DFT results

C8H16Cl2N4O2 (P21) | r2SCAN+rVV10 | shortest H–O bond length: 0.97 Å | shortest H–N bond length: 1.03 Å | shortest C–H bond length: 1.08 Å | NN N–N separation: 1.31 Å | shortest C–N bond length: 1.35 Å | shortest C–O bond length: 1.40 Å